According to DFT (r2SCAN), SrYAg2 [P4/mmm] has a mass density of 6.128 g/cc, a mean NN distance of 3.175 Å, a lattice parameter a of 3.739 Å, a c-axis lattice parameter of 7.601 Å and an average distance from the Y site to its 8 nearest neighbors of 3.083 Å.
At the DFT (r2SCAN) level, Hf2Ta3Rh [R-3m] shows a mass density of 14.65 g/cc, a mean NN distance of 2.829 Å, a lattice parameter a of 5.523 Å, a c-axis lattice parameter of 12.91 Å and an average distance from the Ta site to its 12 nearest neighbors of 2.954 Å.
At the DFT (PBEsol) level, Sn4S2SeTe [Cm] shows a mass density of 5.933 g/cc, a mean NN distance of 2.859 Å, a lattice parameter a of 14.06 Å, a lattice parameter b of 4.194 Å, a c-axis lattice parameter of 7.163 Å and a lattice parameter β (conventional cell) of 98.96 deg.
At the DFT (r2SCAN) level, CuRhAl2 [P4/mmm] shows a mass density of 6.976 g/cc, a mean NN distance of 2.573 Å, an average distance from Rh to its 8 nearest neighbors of 2.573 Å and an average distance from Cu to its 8 nearest neighbors of 2.573 Å.
According to DFT (r2SCAN), MgH4O2Br2 [C2/m] has a mass density of 2.548 g/cc, a mean NN distance of 1.397 Å, a lattice parameter a of 9.376 Å, a lattice parameter b of 8.633 Å, a c-axis lattice parameter of 3.877 Å and a lattice parameter β (conventional cell) of 113.9 deg.
According to DFT (r2SCAN), Ta2AlSn3 [Fmm2] has a mass density of 9.309 g/cc, a mean NN distance of 2.861 Å, a lattice parameter a of 5.578 Å, a lattice parameter b of 9.700 Å, a c-axis lattice parameter of 9.825 Å and an average distance from Sn to its 15 nearest neighbors of 3.379 Å.
According to DFT (r2SCAN), MnRuSn4 [I422] has a mass density of 8.745 g/cc, a mean NN distance of 2.802 Å, an average distance from Mn to its 10 nearest neighbors of 2.816 Å and an average distance from Ru to its 10 nearest neighbors of 2.816 Å.
At the DFT (r2SCAN) level, Ga2Al5P4Bi3 [R3m] shows a mass density of 4.865 g/cc, a mean NN distance of 2.461 Å, a lattice parameter a of 4.122 Å, a c-axis lattice parameter of 71.34 Å and an average distance from the Bi site to its 4 nearest neighbors of 2.656 Å.
At the DFT (r2SCAN) level, Ca2NH [P-3m1] shows a mass density of 2.421 g/cc, a mean NN distance of 2.470 Å, a lattice parameter a of 3.500 Å, a c-axis lattice parameter of 6.153 Å and an average distance from the Ca site to its 6 nearest neighbors of 2.548 Å.
According to DFT (r2SCAN), Y3AgO6 [P2/m] has a mass density of 5.846 g/cc, a mean NN distance of 2.103 Å, a lattice parameter a of 3.655 Å, a lattice parameter b of 5.518 Å, a c-axis lattice parameter of 6.811 Å and a lattice parameter β (conventional cell) of 103.4 deg.
According to DFT (r2SCAN), ordered Si0.5Ge0.5 [Iba2] has a mass density of 4.268 g/cc, a mean NN distance of 2.368 Å, a lattice parameter a of 6.789 Å, a lattice parameter b of 6.797 Å, a c-axis lattice parameter of 6.794 Å and an average distance from Si to its 4 nearest neighbors of 2.414 Å.
According to DFT (r2SCAN), Cd2BiSbO6 [R-3] has a mass density of 7.597 g/cc, a mean NN distance of 2.079 Å, a lattice parameter a of 5.613 Å, a c-axis lattice parameter of 15.66 Å and an average distance from the Cd site to its 3 nearest neighbors of 2.200 Å.
At the DFT (r2SCAN) level, Y3HfN4 [Cmmm] shows a mass density of 7.600 g/cc, a mean NN distance of 2.344 Å, a lattice parameter a of 6.789 Å, a lattice parameter b of 9.565 Å, a c-axis lattice parameter of 3.373 Å and an average distance from the Hf site to its 6 nearest neighbors of 2.304 Å.
According to DFT (r2SCAN), Ni3Sb [P6_3/mmc] has a mass density of 9.844 g/cc, a mean NN distance of 2.566 Å, a lattice parameter a of 5.234 Å, a c-axis lattice parameter of 4.236 Å and an average distance from Sb to its 12 nearest neighbors of 2.621 Å.
According to hybrid DFT (HSE06), BaN6 [Fddd] has a mass density of 2.983 g/cc, a mean NN distance of 1.409 Å, a lattice parameter a of 6.357 Å, a lattice parameter b of 12.13 Å, a c-axis lattice parameter of 12.79 Å and an average distance from the Ba site to its 8 nearest neighbors of 2.879 Å. In the lab, BaN6 (P21/m) shows a density of 3.22 g/cm³.
According to DFT (r2SCAN), Ba4H4AtCl3 [I4mm] has a mass density of 4.679 g/cc, a mean NN distance of 2.887 Å, a lattice parameter a of 6.365 Å, a c-axis lattice parameter of 15.23 Å, an average distance from At to its 14 nearest neighbors of 3.724 Å and an average distance from Cl to its 14 nearest neighbors of 3.615 Å.